Simulation summary

| formula | system | method | remark | C_Q(¹⁷O) [MHz] |
|---|---|---|---|---|
| a-InGaZnO₄ obtained at a quenching rate of 270 K ps⁻¹ | O atom (bonded to 1 In, 2 Ga and 1 Zn at 1.81 to 2.35 Å), quenched, defect-free, sample ID 7 | HSE06 on r²SCAN geometries | such values missed their lab check; a learned potential made the glass | 2.35 |